Calculations on layered hexagonal phase of AlN containing beryllium at 16.7% and germanium at 16.7% of the cation sites, constrained to stay flat (cell and ions relaxed to zero stress, single Al32Be8Ge8N48 SQS cell) with r2SCAN+rVV10 yield a N effective coordination number of 4.1 and an average bond distance of N to its bonded neighbors of 1.894 Å.
Calculations on the reaction CH3(g) + H* → CH4(g) (abstraction by a radical) at a surface Ge atom next to Si on Si(001)-2×1 with H termination (2.36 nm² supercell) with r2SCAN+rVV10 yield an out-of-plane dipole moment change per cell from the starting surface to the transition state (outward positive) of 0.07 e Å, a Hirshfeld charge at the TS geometry of the Ge atom taking part in the reaction of 0.05 e, a Hirshfeld charge at the TS geometry of the H atom taking part in the reaction of -0.05 e, a Hirshfeld charge at the TS geometry of the C atom taking part in the reaction of -0.10 e and a net change over the step in the simulation cell's out-of-plane dipole (positive outwards, initial surface to final surface, any gas-phase product removed) of -0.01 e Å.
With DD-r2SCAN, we obtain for a Sn–vacancy defect pair (Sn_Ga–V_Ga) in ZnGaInO4 (space group P2/m) (ordered cations, spin moment of 2 μB in the 0 charge state and 1 μB in the -1 charge state) (remark: one charge is never the lowest (negative U); the spin is unsure; such barriers missed their lab check, and real ones can be far lower) an electron capture barrier from Marcus theory (initial charge state 0) of 0.27 eV and a Marcus barrier height for hole trapping at the defect with charge -1 of 0.06 eV.
With r2SCAN meta-GGA, we obtain for Si substituting for Mo at the (211) twin boundary in C11b MoSi2 (one antisite atom per 0.85 nm²) (remark: not checked against measurements; the antisite atom relaxes over 1 Å off that site) a ΔE_seg for the lowest-energy segregation site, bulk MoSi2 substitutional reference (negative = attractive) of -2.23 eV.
Calculations on a P–H defect pair (P_Si–H_i) in zircon-type ZrSiO4 (charge -1, spin 1/2, about C1 symmetry, nucleus: Zr with 8 O at 2.20 to 2.36 Å, with the most spin) with HSE06 hybrid DFT (remark: hardly checked against measurements for such a metal; this charge is never the stable one; much of the isotropic part may be the PAW potential's error; the isotropic part is numerically unsure by about 3 MHz; the orbital term is left out, and may be large; the isotropic part lacks core polarization) yield an A(⁹¹Zr) principal value (smallest in magnitude) of 129 MHz, a zirconium-91 principal hyperfine coupling (intermediate in magnitude) of 140 MHz and a largest-magnitude principal value of the ⁹¹Zr hyperfine tensor of 216 MHz.
Calculations on an In atom (neighbours O at 2.10, 2.11, 2.12, 2.39 and 2.48 Å; nearest metal Ga at 2.92 Å; 2.01 Å from the defect) at an O vacancy with one H 4.0 Å away (charge 0; as H on metal; the missing O was bonded to 2 In and 2 Zn; the metals nearest to the vacant site are Ga at 1.8 Å, In at 2.0 Å, Zn at 2.1 Å, Zn at 2.8 Å and Zn at 3.3 Å) in amorphous oxide with a metal composition of In:Ga:Zn = 1:1:2 with r2SCAN meta-GGA (remark: not checked against measurements; a learned potential made the glass; this method's Ga and In couplings were 30 to 70% too small in two measured radicals; the isotropic part lacks core polarization; this form is never the stable one in HSE06) yield an isotropic hyperfine interaction with the indium-115 nucleus of 654 MHz, a ¹¹⁵In HFCC (smallest-magnitude principal component) of 623 MHz, a ¹¹⁵In A-tensor principal value (middle by absolute value) of 627 MHz and a ¹¹⁵In hyperfine interaction along the principal axis of strongest coupling of 711 MHz.
Calculations on Ir at the Al position in AlTiN2 (space group I41/amd) (alloy with an ordered atomic arrangement) with optB86b-vdW on r2SCAN geometries (remark: not checked against measurements) yield a solution energy of Ir relative to bulk Ir and bulk Al of 4.91 eV.
Calculations on Ir at the Si position in 3C-SiC (space group F-43m) (total magnetic moment 0 μB for q = +1 and 1 μB for q = 0) with HISS (remark: this method missed its lab check) yield an ε(0/+) − Ev of 2.12 eV and an Ec − ε(0/+) of 0.63 eV.
Calculations on P at the coincidence interface of Cu(111) with C-terminated 3C-SiC(-1-1-1) (one solute atom per 0.72 nm², matched at 13:9 surface cells, rotated by 13.9°, SiC strained by -1.4% and -1.4%) with RPBE (remark: the same calculation in r2SCAN missed its lab check; an idealized interface, with no sites tried inside the SiC) yield a Rice-Wang embrittlement energy per solute atom, signed negative for embrittlers and positive for cohesion enhancers, solute ending up on the Cu fracture surface of -0.03 eV.
With r2SCAN+rVV10, we obtain for the etch step (*O)SiF(CH3)2 + H2O(g) → *OH + SiF(CH3)2(OH)(g) (H2O breaking the last Si-O back bond) on single-silanol-terminated (101) surface of α-cristobalite SiO2 with a hydroxyl density of 4.9 nm⁻² (1.63 nm² surface cell) (remark: charges from the smooth valence density) a partial charge (Bader) on the reacting silicon at the transition state of 2.99 e and a partial charge (Bader) on the reacting hydrogen at the transition state of 0.67 e.
Calculations on N on O's site next to Si on Hf's site in HfZrO4 (space group Pc) (polar orthorhombic phase, Hf and Zr in alternate (001) planes, charge 0, spin 1/2, on the O site with 2 Hf and 1 Zr at a mean 2.11 Å, about C1 symmetry, nucleus: O with 1 Si at 1.98 Å, 2 Zr at 2.15 to 2.31 Å and 1 Hf at 2.18 Å, 2.64 Å from the atom with the most spin) with HSE06 hybrid DFT (remark: this charge is never the stable one) yield an isotropic ¹⁷O hyperfine constant A_iso of -8.87 MHz, an axial component of the ¹⁷O hyperfine tensor, (A∥ − A_iso)/2 of -4.05 MHz, an oxygen-17 quadrupole coupling constant (QCC) of -1.77 MHz, an electric field gradient asymmetry parameter of 0.40, a site spin magnetisation (Voronoi-cell integration) of 0.023 electrons and a s contribution to the site's PAW-sphere spin magnetisation of 0.001 electrons.
Calculations on the gas-phase abstraction Ru(cymene)(tmm) + F → Ru(cyclo[C(CH(CH3)2)CHCHC(CH2)CHCH])(tmm) + HF (cymene: p-cymene, tmm: trimethylenemethane) with ωB97X-D3(BJ) yield a change in entropy from reactants to products at 298 K and 1 bar of 11.1 J/(mol K) and a vibrational zero-point term in ΔrH of -10.7 kJ/mol.
Calculations on the first transition state in the aqueous cleavage of the Hf-O bond of Hf(OH)3-OTi(OH)3 (a cluster model of doped or mixed HfO2) by H2O2 (keeping its O-O bond) (3 further explicit waters, etchant at 1 mol/L, a path on which the metal first binds the new group; at this point: Hf-O forms) with B3LYP-D4/C-PCM yield a d(Hf–O) for the bond to the leaving group of 2.053 Å, a magnitude of the imaginary wavenumber of 87 cm⁻¹, a forming Hf–O bond distance of 3.183 Å and a bond angle between the attacking and departing groups of 75 degrees.
Calculations on a C atom (bonded to O and 3 C; one of 4 alike) of intact adsorbed Hf(OtBu)4 on Ru(0001), with a quarter layer of O in hcp hollows (2×2) (coverage 0.57 per nm²) with RPBE ΔSCF on r2SCAN+rVV10 geometries (remark: not checked against measurements; a bond of the surface opens) yield a core-level C 1s binding-energy shift (relative to C bonded to O and 3 C in gaseous Hf(OtBu)4, after adding the adsorbate-free surface's work function) of -0.43 eV.
Calculations on the aqueous cleavage of the Sn-O bond of Sn(CH3)(OH)2-OSn(OH)2CH3 (a cluster model of a tin-oxo resist) by HF with H3O⁺ (3 more waters included explicitly, 1 mol dm⁻³ etchant with its components already associated, metal first takes up the new ligand) with LC-ωPBE-D3(BJ)/SMD//B3LYP-D4 (remark: this method missed its lab check; the change with temperature is unreliable; the metal has fewer neighbors than in many solids, so may react far more easily than its film; the metal may hold too few waters; ωB97M-V's barriers on metals are below measured ones; forms with a further bridge, which can be much lower, were left out) yield a log10 of the per-bond transition state theory rate in s⁻¹ at 80 °C with 1 M preformed etchant complex of 7.5.
Calculations on Rh at the N position in HfN (space group Fm-3m) (chemical-potential range limited by precipitation of the pure elements or by vacancies forming spontaneously, without other compounds as competing phases) with RPBE on r2SCAN geometries (remark: not checked against measurements) yield a Rh impurity formation energy in the Hf-rich limit, referenced to bulk Rh of 2.74 eV and a Rh impurity formation energy in the N-rich limit, referenced to bulk Rh of 3.51 eV.